DFT results

SnO on ZrNI / r2SCAN+rVV10 with HSE06 band edges (remark: this method failed a lab check: barrier for holes) / hole barrier from the lower sheet into the upper 0.703 eV
MoSeTe on MgAl2S4 / r2SCAN+rVV10 with HSE06 band edges (remark: this method failed a lab check: barrier for holes) / hole barrier from the lower sheet into the upper -0.972 eV